Calculated properties

Crystal	Symmetry	Method	net spin moment [μB/atom]
HgPt2Se3	P-3m1, No. 164	HSE06+D3	0.00